{"formula": "CaMg4Au2", "sg": "P42/mnm", "case": "(001) surface, 6.7 Å film", "xc": "vdW-DF-cx", "remark": "doubtful", "N(E) within ~0.2 eV of E_F [states/eV per atom]": 0.514}
{"formula": "Mg₃TaPd₄", "sg": "#123", "xc": "DFT-PBEsol", "N(E) within ~0.2 eV of E_F [states/eV per atom]": 0.383, "G_H [GPa]": 58.46, "aggregate Young's modulus Y (VRH) [GPa]": 151.9, "elastic modulus C11 [GPa]": 213.0, "elastic modulus C12 [GPa]": 70.80, "elastic modulus C13 [GPa]": 103.3}
{"formula": "Y₂Pd₂Al(100) surface", "sg": "#127", "case": "11.1 Å slab", "xc": "DFT-r2SCAN", "N(E) within ~0.2 eV of E_F [states/eV per atom]": 0.606}
{"formula": "GaAl₂PAs₂(001) surface", "sg": "#71", "case": "22.7 Å slab", "xc": "optB88-vdW", "N(E) within ~0.2 eV of E_F [states/eV per atom]": 0.393}
{"formula": "Mg₆MnGa₂(10-10) surface", "sg": "#189", "case": "13.9 Å slab", "xc": "MS1", "remark": "not the ground state", "N(E) within ~0.2 eV of E_F [states/eV per atom]": 0.516, "maximum atom-resolved spin moment [μB]": 3.970}
{"formula": "CrPd2Au6", "sg": "C2/m", "case": "(010) surface, 6.0 Å film", "xc": "DFT-HSE06", "remark": "not the ground state", "N(E) within ~0.2 eV of E_F [states/eV per atom]": 0.253, "maximum atom-resolved spin moment [μB]": 4.220}
{"formula": "Ti₃WIr₂", "case": "(110)-oriented film, approx. thickness: 9 Å, orientation: {110} (parent cubic basis), substitution: Rh for outermost Ir", "xc": "DFT-HSE06", "N(E) within ~0.2 eV of E_F [states/eV per atom]": 0.639}
{"formula": "TaAu5", "sg": "C2/m", "case": "(100) surface, 6.0 Å film", "xc": "DFT-PBEsol", "N(E) within ~0.2 eV of E_F [states/eV per atom]": 0.532}
{"formula": "LiNi₂Si(110) surface", "sg": "#225", "case": "9.7 Å slab", "xc": "optB88-vdW", "N(E) within ~0.2 eV of E_F [states/eV per atom]": 0.544}
{"formula": "SrFeN₂(010) surface", "sg": "#14", "case": "15.3 Å slab", "xc": "r2SCAN+rVV10", "N(E) within ~0.2 eV of E_F [states/eV per atom]": 0.441}
{"formula": "PdNb₂S₆", "sg": "#12", "case": "atomically thin sheet, 2-layer slab", "xc": "r2SCAN+D3(BJ)", "N(E) within ~0.2 eV of E_F [states/eV per atom]": 0.138}
{"formula": "La₄SbSe₂S(110) surface", "sg": "#74", "case": "15.2 Å slab", "xc": "DFT-r2SCAN", "remark": "doubtful", "N(E) within ~0.2 eV of E_F [states/eV per atom]": 0.485}
{"formula": "Ru₄Ni(001) surface", "sg": "#71", "case": "13.1 Å slab", "xc": "r2SCAN+rVV10", "N(E) within ~0.2 eV of E_F [states/eV per atom]": 1.040}
{"formula": "CaY₅Se₆(010) surface", "sg": "#12", "case": "6.0 Å slab", "xc": "DFT-r2SCAN", "N(E) within ~0.2 eV of E_F [states/eV per atom]": 0.699}
{"formula": "CsCl-type LaTl", "sg": "Pm-3m", "case": "(110) surface, 11.1 Å film", "xc": "DFT-r2SCAN", "N(E) within ~0.2 eV of E_F [states/eV per atom]": 0.882}
{"formula": "Sc₃Cu₃SiGe₂(10-10) surface", "sg": "#189", "case": "16.7 Å slab", "xc": "DFT-r2SCAN", "N(E) within ~0.2 eV of E_F [states/eV per atom]": 0.247}